DFT results

formula  system  method  energy of the slab's highest occupied state with respect to vacuum prior to reaction [eV]  E_LUMO of the slab vs. vacuum (before the step) [eV]  Δμz per cell at the TS relative to the surface before reaction (z along the outward normal) [e Å]
α-cristobalite SiO2(101) with 4.9 single silanols per nm²  reaction O-H* + SnMe4 → O-SnMe3* + CH4 (first ligand exchange), 1.63 nm² cell  r2SCAN+rVV10  -8.31  -1.59  0.68